Simulation summary

At the PBEsol level, a P substitutional on C (PC) (next to 1 Si, 2 Ti and 1 W) in monoclinic WTi2SiC4 (Pm, #6) (1 out of 16) shows a density of states N(E) averaged over approximately EF ± 0.4 eV of 0.364 states/eV per atom. According to r2SCAN, a (100)-oriented surface of tetragonal SrCuGa2Al (I-4m2, #119) (t_film = 10.5 Å) has a mean nearest-neighbour distance of 2.656 Å, a film thickness (nucleus to nucleus) of 8.800 Å and a minimum interatomic distance of 2.434 Å.